WC gives rhombohedral ZrRuSiN in R3m a N(E) within ~0.2 eV of EF of 0.811 states/eV per atom and a mean carrier speed at the Fermi energy of 2.206 10⁵ m/s.
PBEsol predicts that ZrC in P63mc (on the lattice of SnC) has a calculated band-gap energy of 0.51 eV.
GW (G0W0 from PBE) gives 3C-AlN (+2% (111) biaxial strain, out-of-plane dimension fixed) a calculated band-gap energy of 4.56 eV. When unstrained AlN (zincblende, F-43m) is measured, the band gap is 5.4 eV (indirect).
rev-vdW-DF2 gives Ga2B2N3Sb in Pmm2 (at 2 GPa) an average volume per atom of 13.7 A^3/atom.